DFT results

crystal & system & experiment & theory & theoretical band-gap energy [eV] \\
\hline
zinc blende BN (110) & 9.0 Å thick & bulk BN (cubic, F-43m): band gap 6.0 eV (uncertainty 0.5 eV, X-ray emission spectra) & PBEsol & 2.21 \\
B3 AlAs (110) & 10.1 Å thick & bulk AlAs (F-43m): band gap 2.16 eV (298 K) & HSE06 & 1.46 \\